amorphous In-Ga-Zn oxide (In:Ga:Zn = 1:3:6), metal atom (of those within 4 Å) whose 1s level changes most at interstitial H (charge +1) / LAK ΔSCF on r2SCAN geometries (remark: not checked against measurements; a learned potential made the glass; some sites include a lasting rearrangement of the glass) / 1σ scatter in ΔE_B(Ga 2p) over 6 sites where the atom is Ga 0.19 eV
indium gallium oxide (amorphous, 1 In per 1 Ga), metal with a share of the trapped electrons at interstitial H (charge -1; with two electrons trapped on metals) / LAK ΔSCF on r2SCAN geometries (remark: not checked against measurements; a learned potential made the glass; some sites may ionize in a larger cell; most sites include a lasting rearrangement of the glass; most sites are probably less stable than at charge +1) / 1σ scatter in ΔE_B(Ga 2p) over 11 sites where the atom is Ga 0.34 eV
indium gallium oxide (amorphous, 3 In per 1 Ga), nearest metal to an H on metal at interstitial H (charge -1) / HSE06 ΔSCF on r2SCAN geometries (remark: not checked against measurements; a learned potential made the glass; some sites include a lasting rearrangement of the glass; most sites probably have a lower form) / 1σ scatter in ΔE_B(Ga 2p) over 8 sites where the atom is Ga 0.22 eV
amorphous Ga-Zn oxide (Ga:Zn = 1:2), metal atom (of those within 4 Å) whose 1s level changes most at interstitial H (charge +1) / HSE06 ΔSCF on r2SCAN geometries (remark: not checked against measurements; a learned potential made the glass; most sites include a lasting rearrangement of the glass) / 1σ scatter in ΔE_B(Ga 2p) over 10 sites where the atom is Ga 0.27 eV